MS1 gives FrKScAgCl6 (No. 216) a volume of 29 Å³ per atom.

hybrid DFT (HSE06) gives a neutral vacant Al site (next to 10 Al and 2 Ti) in TiAl7 (No. 225) (Ti-rich environment, 32 atoms per supercell) (remark: doubtful: it includes the strain energy of another functional's geometry) a formation energy of 0.7 eV.

hybrid DFT (HSE06) predicts that S incorporated on the O sublattice (site 7 of 8) in CaLa3Ti4O12 (No. 6) (1 out of 24) (remark: doubtful: the cells may differ in a second way, such as a distortion that only some of them made, so their differences needn't come from the stated change) has a substitution energy of 4.3 eV.

DFT (PBEsol) gives Sn incorporated on the Ta sublattice in LiTaO3 (No. 63) (1 out of 6) (remark: doubtful) a substitution energy of 7.0 eV.

DFT (r2SCAN) predicts that Ir incorporated on the Co sublattice (8-fold site) in FeCo4Ga3 (No. 166) (1 out of 16) has a substitution energy of -0.3 eV.

DFT (r2SCAN) gives neutral Sc on the Ga site in ScRu2Ga2 (No. 127) (30-atom cell, chemical potentials of the pure elements) (remark: doubtful: the cell's symmetry or starting geometry may have kept it from a lower structure) a formation energy of 0.5 eV.

DFT (PBEsol) gives NaAlSe2 (No. 12) a mean electron effective mass of 0.27 electron masses.

DFT (PBEsol) predicts that ScIn2AlN4 (No. 82) has a formation energy of -0.8 eV per atom.

DFT (r2SCAN) predicts that the Np2Se5 (0 0 1) surface (No. 137) (film 10.3 angstroms in thickness) (remark: doubtful: it includes the strain energy of another functional's geometry) has a surface energy of 0.2 J/m².

hybrid DFT (HSE06) gives the CsLaTe2 (11-20) surface (No. 166) (film 9.4 angstroms in thickness) an ionization potential of 4.7 eV.

r2SCAN+rVV10 predicts that Sc incorporated on the Mo sublattice in a sheet of ordered W0.5Mo0.5S2 (1 out of 6) has a calculated widest gap near the Fermi level of 0.975 eV and a calculated gap between filled and empty levels of 0.000 eV.

hybrid DFT (HSE06) gives ordered Sn0.5Si2.5C (No. 25) (remark: doubtful: it includes the strain energy of another functional's geometry) a formation energy of 0.6 eV per atom.